First-principles data

HISS+SOC predicts that intermetallic Ta$_2$Nb(100) surface (I4/mmm) (film thickness 6.6 Å) has an E$_{vac}$ − E$_F$ of 3.95 eV.

DFT-LDA gives intermetallic PdAu$_4$Al(010) surface (Amm2) (film thickness 6.0 Å) (remark: doubtful) an E$_{vac}$ − E$_F$ of 4.98 eV.

r2SCAN meta-GGA gives the (11-20) surface of Zr3O (P6322) (14.0 Å film) an E$_{vac}$ − E$_F$ of 3.32 eV.

r2SCAN meta-GGA gives the (100) surface of indium germanide In$_5$Ge (Cmmm) (film thickness 10.6 Å) an E$_{vac}$ − E$_F$ of 3.89 eV.

DFT (PBEsol) gives the (11-20) surface of Nb2CP (P63/mmc) (4.9 Å film) an E$_{vac}$ − E$_F$ of 4.23 eV.

HSE06 hybrid DFT gives intermetallic Ni$_7$Cu$_2$(10$\bar{1}$0) surface (P$\bar{6}$2m) (film thickness 11.7 Å) (remark: doubtful) an E$_{vac}$ − E$_F$ of 4.20 eV.

DFT-LDA gives InSc$_4$C$_2$S(11$\bar{2}$0) surface (P$\bar{6}$m2) (film thickness 6.7 Å) an E$_{vac}$ − E$_F$ of 3.35 eV.

HSE06 hybrid DFT gives intermetallic Pt$_5$Ni$_7$(001) surface (C2/m) (film thickness 16.4 Å) (remark: doubtful: the cells may be in different spin or electronic states, so their differences needn't come from the stated change) an E$_{vac}$ − E$_F$ of 4.70 eV.

r2SCAN meta-GGA predicts that intermetallic Ni$_3$Cu$_7$(010) surface (C2/m) (film thickness 5.3 Å) has an E$_{vac}$ − E$_F$ of 4.84 eV.

r2SCAN meta-GGA predicts that the (100) surface of Cr2As (P4/nmm) (5.2 Å film) has an E$_{vac}$ − E$_F$ of 4.04 eV.

r2SCAN meta-GGA gives intermetallic Sc$_2$Pd$_4$ZnIn(10$\bar{1}$0) surface (R$\bar{3}$m) (film thickness 5.2 Å) an E$_{vac}$ − E$_F$ of 3.86 eV.

MVS predicts that intermetallic AuAgIn(110) surface (I4mm) (film thickness 12.6 Å) has an E$_{vac}$ − E$_F$ of 4.39 eV.